Calculated properties

pristine (001) facet of m-HfO2, surface O atom (bonded to 2 Hf; 0.2 Å below the adsorbate-free surface's top heavy atom) beside reacted SiCl4 (split into Cl3Si (on Hf and O) and Cl (on Hf)), surface concentration Γ = 0.95 nm⁻² / r2SCAN+rVV10 (remark: the surface is metastable, as it has a lower form; includes a rearrangement of the slab; other products may be lower) / shortest bond length O-Hf 1.95 Å / longest bond length O-Hf 2.00 Å